Simulation summary

## Heusler NbCo2Sn
HISS results
remark: without LO-TO splitting
ω_max(Γ): 222 cm-1

## CaCdAsH (#186), +1.5% axial strain along [11-20] at fixed cross-section
r2SCAN results
remark: without LO-TO splitting
ω_max(Γ): 1349 cm-1

## Al4NP2As (#25), ε_[001] = -1%, uniaxial
PBEsol results
remark: without LO-TO splitting
ω_max(Γ): 512 cm-1

## Cs2Li2OIBr (#107)
PBEsol results
remark: without LO-TO splitting
ω_max(Γ): 397 cm-1

## CaF2-type iron disilicide
PBEsol results
remark: without LO-TO splitting
ω_max(Γ): 329 cm-1

## Mg2ZrS3O (#8)
r2SCAN results
remark: without LO-TO splitting
ω_max(Γ): 539 cm-1

## Na2GeMoN4 (I-4), -0.8% uniaxial strain along [001]
PBEsol results
remark: without LO-TO splitting
ω_max(Γ): 960 cm-1

## cadmium(II) selenide (#136)
HSE12 results
remark: without LO-TO splitting
ω_max(Γ): 192 cm-1

## rhombohedral trinickel carbide, ε_[11-20] = +2%, uniaxial
MACE-MPA-0 (machine-learned potential) results
remark: without LO-TO splitting
ω_max(Γ): 614 cm-1

## Cu3AgCl4 (#121)
GFN1-xTB (tight binding) results
remark: without LO-TO splitting
ω_max(Γ): 251 cm-1

## ordered Ge0.4Sn0.6 (#74)
PET-OMAD-S (machine-learned potential) results
remark: without LO-TO splitting
ω_max(Γ): 224 cm-1

## Rb5AgC2O6F2 (Pm)
PBEsol results
remark: without LO-TO splitting
ω_max(Γ): 1464 cm-1

## La3YS6 (#156), -1.5% (11-20) biaxial strain, out-of-plane dimension fixed
PBEsol results
remark: without LO-TO splitting
ω_max(Γ): 302 cm-1

## In7N2P4As (R3m), -2.25% uniaxial strain along [11-20], other dimensions held
r2SCAN results
remark: without LO-TO splitting
ω_max(Γ): 524 cm-1

## LaRuBiO6 (#149)
r2SCAN results
remark: without LO-TO splitting
ω_max(Γ): 671 cm-1

## MnFe2 (Cmcm)
PBEsol results
remark: without LO-TO splitting
ω_max(Γ): 322 cm-1

## BaSrTiNbO6 (F-43m)
PBEsol results
remark: without LO-TO splitting
ω_max(Γ): 759 cm-1

## ZnSiO3 (P-1)
BEEF-vdW results
remark: without LO-TO splitting
ω_max(Γ): 927 cm-1

## LuCu2 (#227)
SevenNet-l3i5 (machine-learned potential) results
remark: without LO-TO splitting
ω_max(Γ): 222 cm-1

## Zr3Cu2NiGa3 (P-62m)
PET-OMat-S (machine-learned potential) results
remark: without LO-TO splitting
ω_max(Γ): 236 cm-1

## MoSeTe (#160)
rev-vdW-DF2 results
remark: without LO-TO splitting
ω_max(Γ): 313 cm-1

## MgLaNS (#123)
PBEsol results
remark: without LO-TO splitting
ω_max(Γ): 296 cm-1

## Cd2HgSe3 (#9), +1.5% (001) biaxial strain, out-of-plane dimension fixed
r2SCAN results
remark: without LO-TO splitting
ω_max(Γ): 177 cm-1

## MnAlF5 (#71), +2.4% (100) biaxial strain, out-of-plane dimension fixed
HSE06 results
remark: without LO-TO splitting
ω_max(Γ): 651 cm-1